Calculated properties

An O atom (bonded to 1 In and 2 Ga; 2.74 Å from the defect) at an O vacancy holding one H (charge -1; as H on metal; the missing O was bonded to 1 In, 1 Ga and 1 Zn; nearest metals Ga at 1.8 Å, Zn at 2.1 Å, In at 2.6 Å, Zn at 3.0 Å and Ga at 3.2 Å) in amorphous indium gallium zinc oxide with an atomic ratio of In:Ga:Zn = 1:2:1 was studied in LAK on r²SCAN geometries (remark: such values missed their lab check; a learned potential made the glass; it may ionize in a larger cell; metals trap two of the electrons, and in HSE06 such forms are almost never as stable as charge +1), where its ¹⁷O C_Q equals 5.67 MHz.
An O atom (bonded to 3 In and 1 Ga at 1.90 to 2.26 Å) in non-crystalline In-Ga oxide of metal composition In:Ga = 2:1 (defect-free quenched configuration #4) was studied in r²SCAN (remark: such values missed their lab check; a learned potential made the glass), where its ¹⁷O C_Q equals -3.22 MHz and its quadrupole asymmetry parameter η equals 0.60.
An O atom (bonded to 3 In and 1 Zn; 3.58 Å from the defect) at an O vacancy (charge +2; the missing O was bonded to 4 In; nearest metals In at 2.0 Å, In at 2.3 Å, In at 2.3 Å, In at 2.4 Å and Ga at 3.8 Å) in amorphous indium gallium zinc oxide with an atomic ratio of In:Ga:Zn = 2:3:1 was studied in LAK on r²SCAN geometries (remark: such values missed their lab check; a learned potential made the glass; includes a lasting rearrangement of the glass), where its ¹⁷O C_Q equals 1.36 MHz.
An O atom (bonded to 2 In and 1 Ga at 1.87 to 2.18 Å) in amorphous indium gallium zinc oxide with an atomic ratio of In:Ga:Zn = 1:4:1 (defect-free quenched configuration #6) was studied in r²SCAN (remark: such values missed their lab check; a learned potential made the glass), where its ¹⁷O C_Q equals 5.34 MHz and its quadrupole asymmetry parameter η equals 0.72.
Within r²SCAN, an O atom (bonded to 3 Ga; 2.99 Å from the defect) at an O vacancy (charge 0; the missing O was bonded to 1 In and 2 Ga; nearest metals Ga at 1.7 Å, In at 1.8 Å, Ga at 2.4 Å, Ga at 3.4 Å and Ga at 3.4 Å) in non-crystalline In-Ga oxide of metal composition In:Ga = 1:2 (remark: such values missed their lab check; a learned potential made the glass; it may ionize in a larger cell) is found to have a ¹⁷O C_Q of 6.09 MHz and a quadrupole asymmetry parameter η of 0.18.
Within LAK on r²SCAN geometries, an O atom (bonded to 2 In, 1 Ga and 1 Zn; 3.84 Å from the defect) at interstitial H (charge -1; as H on metal; nearest metals Zn at 1.9 Å, In at 1.9 Å, Zn at 2.1 Å, Zn at 2.2 Å and In at 3.4 Å) in amorphous indium gallium zinc oxide with an atomic ratio of In:Ga:Zn = 2:1:3 (remark: such values missed their lab check; a learned potential made the glass; usually not the lowest form at this charge; includes a lasting rearrangement of the glass) is found to have a ¹⁷O C_Q of 1.77 MHz.
Within LAK on r²SCAN geometries, an O atom (bonded to 4 In; 3.22 Å from the defect) at interstitial H (charge +1; as a hydroxyl; nearest metals Zn at 2.3 Å, In at 2.4 Å, In at 2.4 Å, In at 2.6 Å and In at 3.7 Å) in non-crystalline In-Zn oxide of metal composition In:Zn = 5:1 (remark: such values missed their lab check; a learned potential made the glass) is found to have a ¹⁷O C_Q of 1.80 MHz.
An O atom (bonded to 1 In and 2 Ga; 2.70 Å from the defect) at interstitial H (charge -1; as H on metal; nearest metals In at 1.8 Å, Zn at 2.5 Å, Ga at 2.9 Å, In at 3.1 Å and Ga at 3.1 Å) in amorphous InGaZnO4 quenched at 3 K/ps was studied in r²SCAN (remark: such values missed their lab check; a learned potential made the glass; usually not the lowest form at this charge; includes a lasting rearrangement of the glass), where its ¹⁷O C_Q equals 5.01 MHz and its quadrupole asymmetry parameter η equals 0.44.
Within r²SCAN, an O atom (bonded to 3 In and 1 Ga at 1.90 to 2.32 Å) in non-crystalline In-Ga oxide of metal composition In:Ga = 1:1 (defect-free quenched configuration #8) (remark: such values missed their lab check; a learned potential made the glass) is found to have a ¹⁷O C_Q of -2.84 MHz and a quadrupole asymmetry parameter η of 0.83.
An O atom (bonded to 2 In and 1 Zn; 2.95 Å from the defect) at an O vacancy holding one H (charge +1; as H on metal; the missing O was bonded to 3 In; nearest metals In at 2.0 Å, In at 2.5 Å, In at 3.2 Å, In at 3.3 Å and Ga at 3.5 Å) in amorphous indium gallium zinc oxide with an atomic ratio of In:Ga:Zn = 3:2:1 was studied in r²SCAN (remark: such values missed their lab check; a learned potential made the glass), where its ¹⁷O C_Q equals 4.36 MHz and its quadrupole asymmetry parameter η equals 0.43.
An O atom (bonded to 3 Ga; 2.73 Å from the defect) at an O vacancy (charge 0; the missing O was bonded to 3 Ga; nearest metals Ga at 1.5 Å, Ga at 1.6 Å, Ga at 2.1 Å, Ga at 3.6 Å and Ga at 3.7 Å) in non-crystalline Ga-Zn oxide of metal composition Ga:Zn = 5:1 was studied in r²SCAN (remark: such values missed their lab check; a learned potential made the glass), where its ¹⁷O C_Q equals 5.42 MHz and its quadrupole asymmetry parameter η equals 0.68.
An O atom (bonded to 3 Ga; 3.58 Å from the defect) at an O vacancy holding one H (charge +1; as H on metal; the missing O was bonded to 3 Ga; nearest metals Ga at 1.9 Å, Ga at 2.2 Å, Ga at 2.5 Å, Ga at 3.4 Å and Ga at 3.4 Å) in non-crystalline In-Ga oxide of metal composition In:Ga = 1:5 was studied in HSE06 on r²SCAN geometries (remark: such values missed their lab check; a learned potential made the glass; includes a lasting rearrangement of the glass), where its ¹⁷O C_Q equals 4.54 MHz.